Calculated properties

## hydroxylated β-Ga2O3(010), with 5.8 terminal OH and 5.8 bridging OH per nm², Ga atom (in C2H6GaO; bonded to O and C, and to 2 O of the surface) of the adsorbed product of the step O-GaMe2* + N2O → O-GaMe(OMe)* + N2 (earlier: GaMe3 binds at O-H and loses Me as CH4), coverage 0.73 per nm²
r²SCAN ΔSCF on r²SCAN+rVV10 geometries results
remark: its lab check passed, but had no case like this; its calibration, in a metal, may not carry over; the product may have lower forms
EB(Ga 2p3/2) (adsorbate-free surface E_vac = 0, calibrated to one experimental line): 1123.05 eV